DFT results

We ran DFT (PBEsol) on tetragonal (P42/nmc) HfO2 with Mg on 3.12% of the cation sites and compensating vacancies on 1.56% of the O sites (clamped to the polar phase's (111) plane at -3% biaxial strain, in its own lowest orientation, one quasi-random Hf31MgO63 cell) (remark: not checked against measurements; the tetragonal cell is distorted, and is tetragonal only on average) and found that its average high-frequency dielectric constant ε∞ is 4.90.
When polar orthorhombic (Pca21) ZrO2 with Mn on 9.38% of the cation sites and compensating vacancies on 4.69% of the O sites (stress-free, one quasi-random Zr29Mn3O61 cell) is calculated with DFT (PBEsol) (remark: not checked against measurements; a more distorted form of the stress-free polar phase is lower), the average high-frequency dielectric constant ε∞ is 5.57.
When tetragonal Hf0.5Zr0.5O2 (P42/nmc) (Hf16Zr16O64 SQS supercell, one configuration, matched to the polar phase's (001) plane at 0% biaxial strain, own lowest-energy orientation) is calculated with r2SCAN+rVV10 (remark: not checked against measurements), the average high-frequency dielectric constant ε∞ is 4.91.
When monoclinic HfO2 of space group P21/c doped with Nb at a 3.12% cation-site fraction and N at a 1.56% anion-site fraction (fully relaxed, single Hf31NbO63N SQS) is calculated with DFT (PBEsol) (remark: not checked against measurements), the average high-frequency dielectric constant ε∞ is 5.07.
When vacancy-compensated Bi-doped Hf0.5Zr0.5O2 (monoclinic, P21/c) with 18.8% Bi on cation sites and 4.69% vacancies on O sites (fully relaxed, single Hf13Zr13Bi6O61 SQS) is calculated with r2SCAN+rVV10 (remark: not checked against measurements), the average high-frequency dielectric constant ε∞ is 4.96.
We ran r2SCAN+rVV10 on Y/Ta co-substituted Pca2₁ HfO2 (Y on 3.12% of cation sites, Ta on 3.12% of cation sites) (fully relaxed, single Hf30YTaO64 SQS) (remark: not checked against measurements) and found that its average high-frequency dielectric constant ε∞ is 4.75.
When (Al,Ce):Hf0.5Zr0.5O2, tetragonal P42/nmc, 6.25% Al plus 3.12% Ce cation-site substitution with compensating vacancies on 1.56% of O sites (fully relaxed, single Zr15Hf14Al2CeO63 SQS) is calculated with r2SCAN+rVV10 (remark: not checked against measurements; the tetragonal cell is distorted, and is tetragonal only on average; the cell is held, and may deform if free), the average high-frequency dielectric constant ε∞ is 4.85.
When Ge-doped monoclinic Hf0.5Zr0.5O2 (P21/c) with 18.8% of cation sites substituted (fully relaxed, single Hf13Zr13Ge6O64 SQS) is calculated with DFT (PBEsol) (remark: not checked against measurements), the average high-frequency dielectric constant ε∞ is 5.04.